DFT results

Task: estimate the DFT-r2SCAN result for a near-interface Si dangling bond (three N neighbours) with an extra H, Si3N4 on polar-face Al0.25Ga0.75N (5.1 Å into amorphous Si3N4 from interface 2 (N face, (000-1), of Al0.25Ga0.75N)) (remark: one site in one model; shallow levels aren't counted; a lower structure may be missing; a form with H as a separate proton is probably lower).
Answer: stable charge state for EF from EV to EC in Al0.25Ga0.75N 0.00 e